First-principles data

α-aluminium oxide [R-3c], Hf<sub>Al</sub>-Zn<sub>Al</sub> pair, charge +1, spin 1/2, about C1 symmetry, nucleus: O with 3 Al at 1.82 to 1.94 Å and 1 Zn at 1.92 Å, 3.09 Å from the atom with the most spin / r2SCAN on HSE06 geometries (remark: HSE06, which gave the structure, may spread the hole too far) / oxygen-17 quadrupole coupling constant (QCC): 2.59 MHz / Voronoi spin population of the atom: 0.064 electrons
baddeleyite-type hafnium dioxide, N<sub>O</sub>-Y<sub>Hf</sub> pair, charge +3, spin 1/2, on the O site with 3 Hf at a mean 2.08 Å, about C1 symmetry, nucleus: O with 1 N at 1.36 Å and 3 Hf at 2.26 to 2.36 Å, 1.36 Å from the atom with the most spin / r2SCAN on HSE06 geometries / oxygen-17 quadrupole coupling constant (QCC): -12.2 MHz / Voronoi spin population of the atom: 0.115 electrons
ordered Hf<sub>0.5</sub>Zr<sub>0.5</sub>O<sub>2</sub> [Pc], Mg<sub>Hf</sub>-V<sub>O</sub> pair, polar orthorhombic phase, Hf and Zr in alternate (001) planes, charge +1, spin 1/2, on the O site with 2 Hf and 1 Zr at a mean 2.11 Å, about C1 symmetry, nucleus: O with 2 Zr at 2.15 to 2.26 Å and 1 Mg at 2.21 Å, with the most spin / r2SCAN on HSE06 geometries (remark: this charge is never the stable one) / oxygen-17 quadrupole coupling constant (QCC): -12.7 MHz / Voronoi spin population of the atom: 0.755 electrons
monoclinic zirconium oxide [P2<sub>1</sub>/c], point defect Rh<sub>Zr</sub>, charge -2, spin 1/2, about C1 symmetry, nucleus: O with 3 Zr at 2.04 to 2.20 Å, 4.63 Å from the atom with the most spin / DD-PBE0 on HSE06 geometries (remark: this charge is never the stable one; the sign means little, as η is near 1) / oxygen-17 quadrupole coupling constant (QCC): -0.89 MHz
alpha-quartz germanium oxide, Al<sub>Ge</sub>-Hf<sub>Ge</sub> pair, charge 0, spin 1/2, about C1 symmetry, nucleus: O with 1 Ge at 1.74 Å and 1 Al at 1.75 Å, 2.46 Å from the atom with the most spin / PBEsol on HSE06 geometries (remark: HSE06, which gave the structure, may spread the hole too far; the sign means little, as η is near 1) / oxygen-17 quadrupole coupling constant (QCC): 4.77 MHz
rutile (titania), point defect Ru<sub>Ti</sub>, charge +3, spin 1/2, about Cs symmetry, nucleus: O with 3 Ti at 1.84 to 2.01 Å, 4.6 Å from the atom with the most spin, mean of 4 alike / r2SCAN on HSE06 geometries / oxygen-17 quadrupole coupling constant (QCC): 1.46 MHz / Voronoi spin population of the atom: 0.003 electrons
MgO [Fm-3m], Na on Mg's site next to Ti on Mg's site, charge 0, spin 1/2, about Cs symmetry, nucleus: O with 5 Mg at 2.11 to 2.13 Å and 1 Ti at 2.12 Å, 2.12 Å from the atom with the most spin / r2SCAN on HSE06 geometries / oxygen-17 quadrupole coupling constant (QCC): -0.68 MHz / Voronoi spin population of the atom: 0.025 electrons
beta-Ga2O3 [C2/m], Te on O's site, charge +1, spin 1/2, on the O site with 3 Ga at a mean 1.91 Å, about Cs symmetry, nucleus: O with 3 Ga at 1.87 to 1.97 Å, 2.74 Å from the atom with the most spin, mean of 2 alike / r2SCAN on HSE06 geometries (remark: this charge is never the stable one) / oxygen-17 quadrupole coupling constant (QCC): 4.68 MHz / Voronoi spin population of the atom: 0.106 electrons
cubic yttrium(III) oxide [Ia-3], Ca<sub>Y</sub>-Hf<sub>Y</sub> pair, charge +1, spin 1/2, on the Y site with 6 O at a mean 2.28 Å and the Y site with 6 O at a mean 2.28 Å, about C1 symmetry, nucleus: O with 4 Y at 2.22 to 2.37 Å, 2.99 Å from the atom with the most spin / r2SCAN on HSE06 geometries / oxygen-17 quadrupole coupling constant (QCC): 1.28 MHz / Voronoi spin population of the atom: 0.065 electrons
HfSiO4 [I41/amd], F on O's site next to interstitial H, charge -1, spin 1/2, about C1 symmetry, nucleus: O with 1 Si at 1.65 Å and 2 Hf at 2.16 to 2.22 Å, 4.43 Å from the atom with the most spin / r2SCAN on HSE06 geometries (remark: this charge is never the stable one; the sign means little, as η is near 1) / oxygen-17 quadrupole coupling constant (QCC): 3.11 MHz
alpha-quartz SiO2 [P3221], Ge on Si's site next to Mg on Si's site, charge -1, spin 1/2, about C1 symmetry, nucleus: O with 2 Si at 1.61 to 1.63 Å, 5.01 Å from the atom with the most spin / r2SCAN on HSE06 geometries (remark: HSE06, which gave the structure, may spread the hole too far) / oxygen-17 quadrupole coupling constant (QCC): -5.02 MHz / Voronoi spin population of the atom: 0.035 electrons